Calculated properties

| Crystal | Symmetry | System | Method | Remark | Result |
|---|---|---|---|---|---|
| CuAl2 | I4/mcm, #140 | Ru_Cu-N_i pair, θ phase structure, 96-site supercell, 5.71 Å apart, sharing no host neighbours, N beside 4 Al | PBEsol on rescaled r²SCAN geometries | not checked against measurements; may not be converged with the k-mesh | binding energy (positive if they attract) 0.005 eV |
| Mo | Im-3m | Si-N pair (Si on Mo's site and interstitial N), 108-site supercell | r2SCAN | not checked against measurements; the interaction reaches far, so further shells and periodic images may matter | binding energy (of the most stable configuration found, positive if they attract) 0.710 eV |